Calculated properties

Q: What does AM05 give for tetragonal sodium beryllium arsenide (NaBe$_4$As$_3$) (P4/mmm, tetragonal)?
A: The lowest optical phonon at the zone centre (negative if imaginary) is 56.67 cm⁻¹.

Task: estimate the r2SCAN result for tetragonal Nb-V-W compound Nb$_2$VW (P4/mmm, tetragonal).
Answer: volume 16.3 Å³ per atom

Task: estimate the r2SCAN result for monoclinic CdGa$_4$As$_4$Se (Cm, monoclinic) (keeping the CdGa$_4$P$_4$Se lattice).
Answer: mean electron effective mass 0.08 electron masses

Task: estimate the HSE03+SOC result for tetragonal Hf-Ru-Zn compound Hf$_4$Ru$_5$Zn (P4/mmm, tetragonal).
Answer: density of states within about 0.2 eV of the Fermi level 0.283 states/eV per atom

Task: estimate the r2SCAN result for triclinic Be$_2$SnGePAs$_3$ (P1, triclinic) (external pressure of 1.5 GPa).
Answer: mean electron effective mass 0.32 electron masses

Task: estimate the HSE06+D3 result for In2Ga4TeS3Se2 (Cm) (+1.5% shear strain between [010] and [001]).
Answer: calculated smallest direct gap 1.979 eV, energy relative to the unstrained cell 0.213 meV/atom and shear stress 0.154 GPa

Q: What does PBEsol give for orthorhombic Sc-Pt-Au-Cu compound ScPtAuCu (Pmmm, orthorhombic) (+2.25% (001) biaxial strain)?
A: The density of states within about 0.2 eV of the Fermi level is 0.545 states/eV per atom, the mean Fermi velocity is 4.443 10⁵ m/s, the energy relative to the unstrained cell is 6.692 meV/atom and the mean in-plane stress, positive in tension is 3.631 GPa.

Task: estimate the rVV10 result for TiVS3Se (Pm) (remark: without LO-TO splitting).
Answer: highest zone-center phonon frequency 353 cm⁻¹

Q: What does LAK give for MgAl2SnO6 (P-3m1)?
A: The calculated band gap is 0.73 eV.

Task: estimate the HSE06 result for tetragonal La$_2$Ni$_2$SnSiAs$_2$ (P4mm, tetragonal) (+0.5% (001) biaxial strain).
Answer: volume 21.6 Å³ per atom

Q: What does EAM (force field) give for tetragonal Pt-Pd-Au compound PtPd$_2$Au (P4/mmm, tetragonal) (+2% (001) biaxial strain)?
A: The energy relative to the unstrained cell is 5.813 meV/atom and the mean in-plane stress, positive in tension is 2.890 GPa.

Task: estimate the HSE06 result for trigonal sodium calcium tantalum oxide (NaCa$_3$Ta$_2$O$_9$) (P$\bar{3}$m1, trigonal) (keeping the NaBa$_3$Ta$_2$O$_9$ lattice).
Answer: calculated band gap 0.00 eV

Task: estimate the LDA+U result for trigonal barium strontium cobalt oxide (BaSrCo$_4$O$_8$) (P$\bar{3}$, trigonal) ([0001] axis strained uniaxially by +3%).
Answer: net magnetic moment 0.02 μB per atom

Task: estimate the HSE06 result for monoclinic Ti-W-Al compound Ti$_2$WAl$_2$ (C2/m, monoclinic).
Answer: density of states within about 0.2 eV of the Fermi level 0.391 states/eV per atom, shear modulus (Hill average) 74.51 GPa, Young's modulus (Hill average) 191.0 GPa, Poisson's ratio (Hill average) 0.282, longitudinal speed of sound in a polycrystal 5.942 km/s and transverse speed of sound in a polycrystal 3.274 km/s

Q: What does PBEsol give for rhombohedral Hf-Ru-Zn compound Hf$_3$Ru$_4$Zn (R$\bar{3}$m, rhombohedral) (+1% (0001) biaxial strain)?
A: The calculated band gap is 0.00 eV.

Q: What does r2SCAN+rVV10 give for tetragonal Fe-Pt compound Fe$_3$Pt$_2$ (I4/mmm, tetragonal)?
A: The density of states within about 0.2 eV of the Fermi level is 0.646 states/eV per atom, the spin polarisation near the Fermi level is -60.41 % and the largest spin moment on one atom is 3.026 μB.